DFT results

When an undercoordinated Si site (three C neighbors, one dangling bond) to which S has been added near the boundary between SiO2 and the polar planes of 4H-SiC (interface 1 (SiO2 on the silicon face, (0001), of 4H-SiC), 0.8 Å into the 4H-SiC) is calculated with HSE06 hybrid DFT (remark: one site in one model; a lower structure may be missing; the passivant also bonds to other atoms; its rebonding leaves an atom further out short of a bond; this method missed its lab check), the transition level above valence band of 4H-SiC (0/-1) is 1.32 eV.